Simulation summary

bond scission of adsorbed CH$_{3}$CH$_{2}$CHC that gives CH$_{2}$CH$_{2}$CHC* and H* on ruthenium (0001) by rev-vdW-DF2 (remark: this method missed its lab check) -> activation barrier from the adsorbed reactant 0.64 eV
reaction Mo((CH3)3CN)2(N(CH3)2)2* → Mo((CH3)3CN)2(N(CH3)2)* + N(CH3)2* on Mo(110) precovered with 4.6 O per nm², in-plane cell area 1.75 nm² by RPBE//rev-vdW-DF2 (remark: the reactant is unbound in this method, so this means little) -> activation barrier from the adsorbed reactant 0.51 eV
splitting of CCHCHCHC* into co-products CHCHC* and CHC* on the (211) face of rhodium by optB88-vdW//rev-vdW-DF2 (remark: the same calculation in rev-vdW-DF2 missed its lab check) -> activation barrier from the adsorbed reactant 1.24 eV